First-principles data

Within r2SCAN+rVV10, CuSn<sub>3</sub>O<sub>4</sub> in P4mm (biaxial ε<sub>∥</sub> = +2%, (001) plane) is found to have a density of states within about 0.2 eV of the Fermi energy of 0.213 states/eV per atom, an elastic strain energy of 8.413 meV atom⁻¹ and a mean in-plane stress σ<sub>∥</sub> (positive = tensile) of 4.120 GPa.
Within r2SCAN+rVV10, CdZnO2 in P4/mmm is found to have a density of states within about 0.2 eV of the Fermi energy of 0.064 states/eV per atom.
NiCu in P-6m2 was studied in PBE (remark: doubtful), where its density of states within about 0.2 eV of the Fermi energy equals 0.893 states/eV per atom.
Pt<sub>5</sub>ZnSi in P4/mmm was studied in PBEsol (remark: doubtful), where its density of states within about 0.2 eV of the Fermi energy equals 0.612 states/eV per atom.
ZrNbTa2Si4 in Pmmm (at 9 GPa) was studied in LAK, where its density of states within about 0.2 eV of the Fermi energy equals 0.406 states/eV per atom.
RhCu<sub>2</sub>Al<sub>6</sub> in I4/mmm (at 3 GPa) was studied in LDA, where its density of states within about 0.2 eV of the Fermi energy equals 0.332 states/eV per atom.
ZrNbN<sub>2</sub> in P-6m2 (biaxial ε<sub>∥</sub> = +0.5%, (0001) plane) was studied in PBEsol, where its density of states within about 0.2 eV of the Fermi energy equals 0.396 states/eV per atom, its average band velocity magnitude at E<sub>F</sub> equals 4.257 10⁵ m/s, its elastic strain energy equals 1.080 meV atom⁻¹ and its mean in-plane stress σ<sub>∥</sub> (positive = tensile) equals 3.101 GPa.
Fe<sub>3</sub>Si in Fm-3m was studied in PBEsol, where its density of states within about 0.2 eV of the Fermi energy equals 0.830 states/eV per atom, its average band velocity magnitude at E<sub>F</sub> equals 2.204 10⁵ m/s, its electron spin polarization in an energy window around E<sub>F</sub> equals 4.00 %, its maximum atom-resolved spin moment equals 2.450 μ_B, its free-carrier plasma energy averaged over all directions equals 3.876 eV and its orientation-averaged ρλ product equals 9.643 10⁻¹⁶ Ω m². When it is measured, the ordered moment is 2.2 μB (DO3, for Fe, Fe [B] site, 8 Fe neighbours).
Within PBEsol, Ni<sub>3</sub>Cu<sub>4</sub> in I4/mmm is found to have a density of states within about 0.2 eV of the Fermi energy of 0.894 states/eV per atom, an electron spin polarization in an energy window around E<sub>F</sub> of -39.85 % and a maximum atom-resolved spin moment of 0.394 μ_B.
TaMoCo<sub>6</sub> in P4/mmm (at 2.5 GPa) was studied in PBEsol, where its density of states within about 0.2 eV of the Fermi energy equals 0.925 states/eV per atom.
CoAu<sub>2</sub>Cu in C2/m was studied in PBE, where its density of states within about 0.2 eV of the Fermi energy equals 0.955 states/eV per atom, its average band velocity magnitude at E<sub>F</sub> equals 2.733 10⁵ m/s, its electron spin polarization in an energy window around E<sub>F</sub> equals -70.92 % and its maximum atom-resolved spin moment equals 1.740 μ_B.
Nb2Se5 in I4/mmm was studied in AM05, where its density of states within about 0.2 eV of the Fermi energy equals 0.522 states/eV per atom.